## orthorhombic Lu₂W₃O₁₂
r2SCANh, of the electrons alone, at long wavelengths results
birefringence: 0.019
refractive index: 1.631